O$_{8}$TcTe$_{3}$ (space group Ia$\bar{3}$, cubic) by r2SCAN meta-GGA => mean atomic volume 14.3 Å³ per atom
CrInS$_{5}$Zn$_{2}$ (space group Pm, monoclinic) by r2SCAN+rVV10 (remark: the magnetic order is undecided) => net spin moment 0.33 μB per atom
ScGaSiO5 (space group Cc) by r2SCAN meta-GGA => enthalpy of formation -2.97 eV atom⁻¹
ZrTa3Mn4 (space group Im-3m) by r2SCAN meta-GGA => enthalpy of formation -0.04 eV atom⁻¹
InSc$_{3}$Se$_{4}$ (space group Cmmm, orthorhombic) by r2SCAN+rVV10 => enthalpy of formation -1.49 eV atom⁻¹
In$_{2}$SbTe$_{5}$ (space group P$\bar{3}$m1, trigonal) by r2SCAN+rVV10 => mass density 6.08 g/cm^3, E$_{hull}$ (compound itself excluded from the hull) 28 meV/atom, cohesive energy of the solid 2.85 eV atom⁻¹, total DOS at the Fermi energy 0.02 per eV per atom
Fe$_{2}$Ir$_{4}$ScZn (112) surface (space group P4/mmm, tetragonal) by r2SCAN meta-GGA => work function Φ 4.60 eV
Hf$_{11}$N$_{12}$ (10$\bar{1}$4) surface (space group R$\bar{3}$m, rhombohedral) by r2SCAN meta-GGA => surface energy σ 2.15 J/m2
AlAs$_{2}$Cu$_{3}$ (space group Amm2, orthorhombic) by PET-MAD, harmonic, on a structure that the potential relaxed and DFT didn't => minimum optical mode frequency at Γ from a machine-learning force field (MLFF, imaginary modes negative) -71 cm-1, ML-potential frequency of the top Gamma-point phonon excluding the LO shift 423 cm-1, lowest phonon frequency at cell-doubling wavevectors from a machine-learning potential (negative if imaginary) -71 cm-1, MLIP minimum phonon frequency ω$_{min}$ (negative if imaginary, otherwise 0) -71 cm-1, highest phonon frequency from a machine-learned interatomic potential 423 cm-1
wurtzite-derived orthorhombic zinc tin nitride (space group Pna2$_{1}$, orthorhombic) by r2SCAN meta-GGA => net spin moment 0.00 μB per atom
Cu$_{2}$IrTi (space group P4/nmm, tetragonal) by r2SCAN meta-GGA => enthalpy of formation -0.40 eV atom⁻¹
MoO$_{5}$Zn$_{2}$ (space group C2/m, monoclinic) by r2SCAN meta-GGA => enthalpy of formation -1.86 eV atom⁻¹